According to MACE-MPA-0 (machine-learned potential), SrAl₂TiO₆ (space group Imm2) has a formation enthalpy of -3.02 eV per atom. At the r²SCAN level, Al₆PAs₅ (space group Pm) shows a formation enthalpy of -0.65 eV per atom. At the DFT-LDA level, WMoO₆ (space group Imma) shows a formation enthalpy of -2.34 eV per atom. According to revTPSS, Re₃Mn₃Pt₂ (space group P6̄m2) (remark: doubtful: it includes the strain energy of another functional's geometry) has a formation enthalpy of -0.14 eV per atom. According to r²SCAN, Fe₂Ni (space group P3̄m1) (remark: doubtful: it includes the strain energy of another functional's geometry) has a formation enthalpy of 0.04 eV per atom. At the GGA-PBEsol level, MgAgCdSn (space group F4̄3m) shows a formation enthalpy of 0.01 eV per atom. At the LAK level, HfZr₄N₅ (space group I4/m) shows a formation enthalpy of -1.83 eV per atom. At the PW91 level, In₂Al₄PAs₅ (space group Cm) shows a formation enthalpy of -0.45 eV per atom.